Compound	Symmetry	Theory	Remark	Result
La2Hf2O7	Cmc21	DFT-r2SCAN	has imaginary modes	largest imaginary phonon frequency -99 cm^-1; maximum phonon wavenumber 827 cm^-1; frequency of the highest longitudinal optical (LO) mode at the Γ point 786 cm^-1
Ti2Ni-type Hf2Rh	-	DFT-r2SCAN	has imaginary modes	largest imaginary phonon frequency -22 cm^-1; maximum phonon wavenumber 167 cm^-1
Ga4NbO8	C2/m	DFT-r2SCAN	has imaginary modes	largest imaginary phonon frequency -309 cm^-1; maximum phonon wavenumber 809 cm^-1; frequency of the highest longitudinal optical (LO) mode at the Γ point 808 cm^-1
Ba2SmSbO6	Fm-3m	DFT-r2SCAN	has imaginary modes	largest imaginary phonon frequency -75 cm^-1; maximum phonon wavenumber 764 cm^-1
Sn5(PO4)6	R-3	DFT-r2SCAN	has imaginary modes	largest imaginary phonon frequency -42 cm^-1; maximum phonon wavenumber 1251 cm^-1; frequency of the highest longitudinal optical (LO) mode at the Γ point 1250 cm^-1
Ca3CoMnO6	C2/c	r2SCAN+U	has imaginary modes	largest imaginary phonon frequency -83 cm^-1; maximum phonon wavenumber 675 cm^-1
CaZrSiO5	C2/c	DFT-r2SCAN	has imaginary modes	largest imaginary phonon frequency -73 cm^-1; maximum phonon wavenumber 1007 cm^-1; frequency of the highest longitudinal optical (LO) mode at the Γ point 1002 cm^-1
Ag2CoAlF7	P-1	r2SCAN+U	has imaginary modes	largest imaginary phonon frequency -19 cm^-1; maximum phonon wavenumber 678 cm^-1; frequency of the highest longitudinal optical (LO) mode at the Γ point 672 cm^-1
RbNaThBr6	P-31c	r2SCAN+rVV10	has imaginary modes	largest imaginary phonon frequency -9 cm^-1; maximum phonon wavenumber 214 cm^-1; frequency of the highest longitudinal optical (LO) mode at the Γ point 214 cm^-1
BaFe2Nb2O9	Fmm2	r2SCAN+U	has imaginary modes	largest imaginary phonon frequency -71 cm^-1; maximum phonon wavenumber 968 cm^-1
Sr2ZnWO6	Fm-3m	DFT-r2SCAN	has imaginary modes	largest imaginary phonon frequency -133 cm^-1; maximum phonon wavenumber 873 cm^-1
Ba3NpF10	Cmcm	DFT-r2SCAN	has imaginary modes	largest imaginary phonon frequency -50 cm^-1; maximum phonon wavenumber 532 cm^-1; frequency of the highest longitudinal optical (LO) mode at the Γ point 532 cm^-1
Au3In2	P-3m1	DFT-r2SCAN	has imaginary modes	largest imaginary phonon frequency -24 cm^-1; maximum phonon wavenumber 155 cm^-1
CsZn2HP2O8	Cmce	DFT-r2SCAN	has imaginary modes	largest imaginary phonon frequency -471 cm^-1; maximum phonon wavenumber 1492 cm^-1; frequency of the highest longitudinal optical (LO) mode at the Γ point 1492 cm^-1
Ba3WO5Cl2	Cmcm	DFT-r2SCAN	has imaginary modes	largest imaginary phonon frequency -21 cm^-1; maximum phonon wavenumber 943 cm^-1; frequency of the highest longitudinal optical (LO) mode at the Γ point 943 cm^-1
As2Se3	R-3m	r2SCAN+rVV10	has imaginary modes	largest imaginary phonon frequency -56 cm^-1; maximum phonon wavenumber 256 cm^-1
BiGaO3	P4mm	DFT-r2SCAN	has imaginary modes	largest imaginary phonon frequency -57 cm^-1; maximum phonon wavenumber 729 cm^-1; frequency of the highest longitudinal optical (LO) mode at the Γ point 704 cm^-1
Sb2TeSe5	Cmcm	r2SCAN+rVV10	has imaginary modes	largest imaginary phonon frequency -81 cm^-1
NaGdTiO4	P4/nmm	DFT-r2SCAN	has imaginary modes	largest imaginary phonon frequency -116 cm^-1; maximum phonon wavenumber 907 cm^-1; frequency of the highest longitudinal optical (LO) mode at the Γ point 902 cm^-1
NaH3Se2O6	P21/c	DFT-r2SCAN	has imaginary modes	largest imaginary phonon frequency -759 cm^-1; maximum phonon wavenumber 2893 cm^-1; frequency of the highest longitudinal optical (LO) mode at the Γ point 2893 cm^-1
Cs3In2I7	I4/mmm	r2SCAN+rVV10	has imaginary modes	largest imaginary phonon frequency -28 cm^-1
Cs2Ga2As2O7	Imm2	DFT-r2SCAN	has imaginary modes	largest imaginary phonon frequency -41 cm^-1; maximum phonon wavenumber 840 cm^-1; frequency of the highest longitudinal optical (LO) mode at the Γ point 840 cm^-1
SnAs4Se7	P-3m1	r2SCAN+rVV10	has imaginary modes	largest imaginary phonon frequency -67 cm^-1; maximum phonon wavenumber 245 cm^-1
Hg4TeSeS2	I-42m	r2SCAN+rVV10	has imaginary modes	largest imaginary phonon frequency -10 cm^-1
K2CuP2O7	P-421m	DFT-r2SCAN	has imaginary modes	largest imaginary phonon frequency -23 cm^-1; maximum phonon wavenumber 1240 cm^-1; frequency of the highest longitudinal optical (LO) mode at the Γ point 1240 cm^-1
Sr2BiSbO6	C2/m	DFT-r2SCAN	has imaginary modes	largest imaginary phonon frequency -80 cm^-1; maximum phonon wavenumber 692 cm^-1
BaGaCr2O8	P-3	r2SCAN+U	has imaginary modes	largest imaginary phonon frequency -143 cm^-1
Sr3Mn2O8	R-3m	r2SCAN+U	has imaginary modes	largest imaginary phonon frequency -59 cm^-1; maximum phonon wavenumber 934 cm^-1; frequency of the highest longitudinal optical (LO) mode at the Γ point 929 cm^-1
Ba2AlSnS5	Cmc21	r2SCAN+rVV10	has imaginary modes	largest imaginary phonon frequency -119 cm^-1
Mn2P3O10	P21/m	r2SCAN+U	has imaginary modes	largest imaginary phonon frequency -151 cm^-1
SrPdO3	P63mc	DFT-r2SCAN	has imaginary modes	largest imaginary phonon frequency -113 cm^-1; maximum phonon wavenumber 648 cm^-1; frequency of the highest longitudinal optical (LO) mode at the Γ point 638 cm^-1
Ca6AlN5	P63/mcm	DFT-r2SCAN	has imaginary modes	largest imaginary phonon frequency -15 cm^-1; maximum phonon wavenumber 829 cm^-1; frequency of the highest longitudinal optical (LO) mode at the Γ point 829 cm^-1